hybrid DFT (HSE06) predicts that the Y$_4$C$_3$ (110) surface [I-43d] (terminated by a half-occupied layer of Y, with Y beneath, from the bulk band edges) has an IP of 3.32 eV.
DFT (r2SCAN) predicts that the Ag$_3$Rh(PO$_4$)$_2$ (001) surface [C2/m] (terminated by a half-occupied layer of Ag, with O beneath, from the bulk band edges) has an IP of 5.21 eV.
r2SCAN+U gives the ErMn$_2$O$_5$ (010) surface [Pbam] (Er-terminated, with 2 O beneath, from the bulk band edges) (remark: 4f levels left out) an IP of 4.65 eV.
DFT (r2SCAN) predicts that the CoZr$_2$S$_4$ (100) surface [Cm] (Co-terminated, with Co and 4 S beneath, from the bulk band edges) has an IP of 4.48 eV.